Computed values

| crystal | space group | system | method | theoretical largest energy gap near the Fermi level [eV] | theoretical E_gap (HOMO-LUMO) [eV] |
|---|---|---|---|---|---|
| Hf1 O8 Si2 Zr1 | I4̄m2 | Ga_Si defect (site 2 of 2), 1 in 8 | DFT (PBEsol) | 4.627 | 0.000 |
| MgIn₂TiN₄ (magnesium indium titanium nitride) | P6̄m2 | - | DFT (PBEsol) | 0.435 | 0.435 |